rev-vdW-DF2 predicts that F at a subsurface interstitial site of the Al/Ni-terminated NiAl(110) surface (the most weakly bound atom of an adsorbed layer of 5.7 F atoms/nm² (4 per cell), with the others left on the surface, most stable site 2.15 to 4.3 Å deep) (remark: this method missed its lab check on pure metals; metastable, as a structure with a displaced host atom lies over 1 eV lower) has a relative energy vs. surface F of 2.97 eV.

r²SCAN gives a Ga atom (neighbours O at 1.82, 1.85 and 1.89 Å; H at 1.60 Å; nearest metal Zn at 3.01 Å; 1.6 Å from the defect) at an O vacancy holding one H (charge 0; as H on metal; the missing O was bonded to 3 Ga; nearest metals Ga at 1.7 Å, Ga at 1.9 Å, Ga at 2.3 Å, Zn at 3.4 Å and Zn at 3.7 Å) in amorphous Ga-Zn mixed oxide with a molar Ga-to-Zn ratio of 1:2 (remark: a learned potential made the glass; it may ionize in a larger cell; this form is never the stable one in HSE06) a s-like net spin within the atom's PAW radius of 0.003 electrons, an on-site p spin magnetisation within the PAW radius of 0.012 electrons and a d-orbital spin population in the atom's PAW sphere of 0.004 electrons.

HSE06 ΔSCF on r2SCAN geometries predicts that a Ga atom (neighbours O at 1.85, 1.85 and 1.95 Å; H at 1.54 Å; nearest metal In at 2.95 Å; 1.54 Å from the defect) at an O vacancy holding one H (charge -1; as H on metal; the missing O was bonded to 1 In and 2 Ga; nearest metals In at 1.8 Å, Ga at 2.0 Å, Ga at 2.2 Å, Ga at 3.3 Å and Ga at 3.5 Å) in amorphous In-Ga mixed oxide with a molar In-to-Ga ratio of 1:5 (remark: not checked against measurements; a learned potential made the glass; metals trap two of the electrons, and in HSE06 such forms are almost never as stable as charge +1; without the cell's charged background, about 0.2 eV higher per unit of positive charge) has a XPS chemical shift ΔE_b of the Ga 2p level relative to its mean in the defect-free film of -0.45 eV.

HSE predicts that a Mn-on-Si substitution in sinoite (Si2N2O) (net spin 2 μB at charge +1 and 3 μB at charge 0) (remark: such barriers missed their lab check, and real ones can be far lower) has a classical hole capture barrier at charge 0 from the configuration coordinate diagram of 0.00 eV and a Marcus activation energy for hole capture by the defect in charge state 0 of 0.00 eV.